At the HSE level, bulk Janus 2H-MoSSe shows a calculated minimum direct band gap of 1.96 eV. At the r²SCAN level, cubic Ag4InLu [F-43m] shows a crystallographic density Dx of 10.18 g/cm3, an energy relative to competing phases of 32 meV atom⁻¹, a cohesive energy (E_coh) of 3.24 eV/atom and an electronic density of states at the Fermi level N(EF) of 0.13 per eV per atom. At the r2SCAN+rVV10 level, SrCaTi2O6 [Pmc21] shows an atomic volume of 11.5 Å^3/atom. According to HSE, rhombohedral BI2InO3Zn2 [R3] has a calculated minimum direct band gap of 3.87 eV. According to r2SCAN+U, Li2NiF4 [I4/mmm] has an E_form of -2.77 eV/atom. According to rev-vdW-DF2, trigonal Al2CdTe4 [P-3m1] has an atomic volume of 32.0 Å^3/atom. According to GGA-PBE, hexagonal AsPdRh [P-62m] has an E_form of -0.44 eV/atom. According to r²SCAN, RbCl [Pm-3m] has a magnetic moment of 0.00 μ_B/atom. According to r²SCAN, TaSeS [Cm] has an atomic volume of 22.0 Å^3/atom. At the r²SCAN level, orthorhombic HgNa [Cmmm] shows a smallest eigenvalue of the plasma frequency tensor of 5.75 eV, an α_sol (flat surface) of 24 %, a plasmonic quality factor −ε1/ε2 at 800 nm of 4.77, an optical reflectance for 800 nm light of 91 %, a daylight transmittance at a film thickness of 10 nm of 73 % and a polarization contrast in reflectance at 800 nm of 9 points. According to r²SCAN, hexagonal SnYZn [P63/mmc] has a root mean square Fermi velocity of 5.32 10⁵ m/s and an ωp,mid/ωp,min of 1.4. At the r2SCAN+rVV10 level, rhombohedral Li2NbO6Ta [R3] shows an atomic volume of 10.4 Å^3/atom.